DFT results

rutile TiO2 with 1 Zn for Ti and 1 W for Ti in 16 formula units, lowest arrangement found, stress-free, space group Fmm2, the ideal rutile cell's axes a ≤ b, single domain at 0 K and fixed strain by DFT-LDA (remark: the same calculation in r2SCAN+rVV10 missed its lab check; functionals disagree over twofold along one direction; undoped rutile TiO2 comes out much too soft) → mean static permittivity 218, static permittivity along a 196, static permittivity along b 196, static permittivity along c 262
a (111) superlattice of perovskite CaTiO3 and CaZrO3, 3 and 1 cation planes in turn, stress-free, space group P21/c, pseudocubic axes a ≤ b ≤ c, single domain at 0 K and fixed strain by r2SCAN+rVV10 with PBEsol's Born charges and ε∞ (remark: this method missed its lab check; r2SCAN+rVV10 overestimates undoped CaTiO3's permittivity) → mean static permittivity 136, static permittivity normal to the layers 111, static permittivity along a 125, static permittivity along b 141, static permittivity along c 141
HfO2:Lu (6.25 cat%) in the monoclinic P21/c phase with compensating V_O on 1.56% of sites, in-plane lattice fixed to the polar phase's (111) plane at -2% biaxial strain, most stable orientation of this phase, one Hf30Lu2O63 special quasirandom structure by r2SCAN+rVV10 (remark: not checked against measurements; the monoclinic phase is strongly distorted) → mean static permittivity (at fixed strain) 20.9, static permittivity normal to the film (at fixed strain, with its long axis at about 55° to the film's normal, its twofold axis at about 55° to the film's normal and the normal within its acute angle) 20.6, mean optical permittivity 4.53, lowest principal static permittivity (at fixed strain) 15.2, middle principal static permittivity (at fixed strain) 20.1, highest principal static permittivity (at fixed strain) 27.4
monoclinic (P21/c) Hf0.5Zr0.5O2 with Ca on 3.12% of the cation sites and Ta on 6.25% of the cation sites, stress-free, one quasi-random Zr15Hf14Ta2CaO64 cell by r2SCAN+rVV10 → mean static permittivity (at fixed strain) 19.0, lowest principal static permittivity (at fixed strain) 15.3, middle principal static permittivity (at fixed strain) 19.9, highest principal static permittivity (at fixed strain) 21.7
Hf0.25Zr0.75O2:Sc (12.5 cat%) in the monoclinic P21/c phase with compensating V_O on 3.12% of sites, stress-free, Zr21Hf7Sc4O62 SQS supercell, one configuration by r2SCAN+rVV10 → mean static permittivity (at fixed strain) 18.4, lowest principal static permittivity (at fixed strain) 15.7, middle principal static permittivity (at fixed strain) 19.3, highest principal static permittivity (at fixed strain) 20.1
polar orthorhombic (Pca21) HfO2 with Ho on 12.5% of the cation sites and compensating vacancies on 3.12% of the O sites, stress-free, Hf28Ho4O62 SQS supercell, one configuration by DFT (PBEsol) → mean static permittivity (at fixed strain) 23.5, static permittivity along the long axis a (at fixed strain) 20.3, static permittivity along b (at fixed strain) 23.8, static permittivity along the polar axis c (at fixed strain) 26.4
KTaO3 crystallized in a perovskite lattice, (110) film at 0% biaxial strain, space group Pm-3m, pseudocubic axes a ≤ b, single domain at 0 K and fixed strain by DFT-LDA (remark: the same calculation in r2SCAN+rVV10 missed its lab check; the soft mode is very sensitive to the pseudopotentials) → mean static permittivity 158, static permittivity normal to the film 161, static permittivity along a 159, static permittivity along b 159, static permittivity along c 158
Hf0.25Zr0.75O2:Y (6.25 cat%) in the monoclinic P21/c phase with compensating V_O on 1.56% of sites, stress-free, Zr23Hf7Y2O63 SQS supercell, one configuration by hybrid DFT (HSE06) → mean static permittivity (at fixed strain) 18.4, lowest principal static permittivity (at fixed strain) 16.0, middle principal static permittivity (at fixed strain) 18.9, highest principal static permittivity (at fixed strain) 20.4